Simulation summary

DFT-r2SCAN gives orthorhombic YGe2 (Cmmm) an elastic constant (C44) of 48.6 GPa, an elastic constant (C55) of 63.8 GPa and an elastic constant (C66) of 56.9 GPa. DFT-r2SCAN gives rhombohedral Sc2HfZr4 (R3m) a net spin moment (with spin-orbit coupling) of 0.25 μB per formula unit.